Simulation summary

Compound & Space group & Functional & Bulk modulus B_0 [GPa] \\
\hline
trigonal CoAs2O6 & P-31m & DFT-r2SCAN & 172 \\